Calculated properties

Crystal & Space group & Case & Theory & Remark & Conduction-band effective mass [m_0] \\
\hline
BaNCTeCl & P2$_1$/m & +2.4% equibiaxial strain in (100) & mBJ & doubtful & 2.16 \\
As$_2$GaAlN$_4$ & P3m1 & - & r²SCAN & doubtful: the gap is so narrow that the bands may be inverted & 0.57 \\
pyrochlore-type lanthanum zirconium oxide & - & - & PBE & - & 1.03 \\
PbBi2SnO6 & R3 & +1% biaxial strain in the (10-10) plane & LDA & doubtful: the k-points may have missed a band edge, or a crossing of bands & 0.91 \\
MgHg$_3$Zn$_4$S$_8$ & Pm & +0.75% strain applied along the [100] axis & PBEsol & - & 0.11 \\
CdMgSSe & P3m1 & +1% uniaxial strain along [1-100] & PBE & - & 0.16 \\
Sc$_4$GeO$_8$ & C2/m & - & r²SCAN & - & 0.89 \\
In$_5$AlP$_6$ & Cm & +3% strain applied along the [001] axis & PBEsol & - & 0.07 \\
InGaSe$_2$ & R3m & - & PBEsol+D3(BJ) & - & 0.07 \\
Li2O & Pn-3m & - & LDA & - & 0.56 \\
LuAgSeTe & R3m & - & RPBE & - & 0.38 \\
CuGaCl$_4$ & P2/m & - & r²SCAN+D3(BJ) & doubtful & 0.68 \\